DFT results

NaScO2 (0001)/Cu2O (111) interface; r²SCAN+rVV10; work of separation (WoS) 0.607 J m-2; closest atomic contact across the interface 2.45 angstrom; dipole-induced potential shift at the interface -2.77 eV
Au (100)/RbCaF3 (100) interface; r²SCAN+rVV10 (remark: this method failed a lab check: work of separation); work of separation (WoS) 0.461 J m-2
Nb3Al2C (100)/Cu (100) interface; r²SCAN+rVV10; work of separation (WoS) 3.34 J m-2; closest atomic contact across the interface 2.00 angstrom; work function of the film minus that of the substrate -0.696 eV
TiSi (110)/Ba3SiO5 (112) interface; r²SCAN+rVV10 (remark: this method failed a lab check: work of separation); work of separation (WoS) 1.08 J m-2
NaMgAs (101)/As2O5 (100) interface, fit 2; r²SCAN+rVV10; work of separation (WoS) 2.42 J m-2; closest atomic contact across the interface 1.96 angstrom; dipole-induced potential shift at the interface -3.40 eV
Bi (0001)/Ga2O3 (01−12) (corundum structure) interface; r²SCAN+rVV10 (remark: this method failed a lab check: a work of adhesion's change between two substrates); interfacial cleavage energy 0.520 J m-2; adhesion energy Wad (capped at twice the metal's surface energy) 0.518 J m-2; contact angle θ 48.2 deg
Os (0001)/CdO (100) interface, fit 2; r²SCAN+rVV10 (remark: this method failed a lab check: work of separation); work of separation (WoS) 1.62 J m-2
ZnSe (110)/Rb2PtC2 (10-10) interface; r²SCAN+rVV10; work of separation (WoS) 0.195 J m-2; closest atomic contact across the interface 3.33 angstrom; dipole-induced potential shift at the interface 1.61 eV
Fm-3m ZrC(100) on I4/mcm Zr2Ni(211); r²SCAN+rVV10; work of separation (WoS) 2.90 J m-2; closest atomic contact across the interface 1.91 angstrom; work function of the film minus that of the substrate 0.0805 eV
AlB2-type YSi2 (10-10)/SrRuO3 (010) interface; r²SCAN+rVV10; work of separation (WoS) 3.28 J m-2; closest atomic contact across the interface 1.73 angstrom; work function of the film minus that of the substrate -0.263 eV
CuGaO2 (11-20)/BeO (10-10) interface; r²SCAN+rVV10; work of separation (WoS) 0.822 J m-2; closest atomic contact across the interface 1.69 angstrom; dipole-induced potential shift at the interface 0.179 eV
Mg (0001)/LaMg2 (111) interface; r²SCAN+rVV10; work of separation (WoS) 1.53 J m-2; closest atomic contact across the interface 3.08 angstrom; work function of the film minus that of the substrate 0.766 eV